Computed values

LaFe3(BO3)4 [R32] / GW (G0W0 from r²SCAN) / calculated VBM–CBM gap 3.75 eV
K(NH3)2Br [C2/c] / HSE06 hybrid DFT / calculated VBM–CBM gap 5.36 eV
Mn3FeGe2 [Ibam] / r2SCAN meta-GGA / calculated VBM–CBM gap 0.00 eV
Ba2Pd3As2 [P21/c] / r²SCAN+rVV10 / calculated VBM–CBM gap 0.00 eV
Y2CrO5 [Pnma] / r²SCAN+U / calculated VBM–CBM gap 1.35 eV
Ba6Cd2In [Fmmm] / r2SCAN meta-GGA / calculated VBM–CBM gap 0.00 eV
CaIr2Si2 [P4/nmm] / HSE06 hybrid DFT / calculated VBM–CBM gap 0.00 eV
HfTa2 [P63/mmc] / r2SCAN meta-GGA / calculated VBM–CBM gap 0.00 eV